## excess Rh atom in non-crystalline Al2O3, q = +1 e, Fermi level in mid-gap, arithmetic mean over the global-minimum sites of the cells
DD-PBE0 on r²SCAN geometries results
remark: not checked against measurements; a learned potential made the glass
solution energy referenced to the isolated Rh atom: -2.24 eV

## WN [Pm-3m], Zn on W's site, rich limits set by the pure elements or spontaneous vacancies, ignoring other compounds
optB86b-vdW on r²SCAN geometries results
remark: not checked against measurements
heat of solution of bulk zinc at the W-rich limit: 2.77 eV
heat of solution of bulk zinc at the N-rich limit: 1.68 eV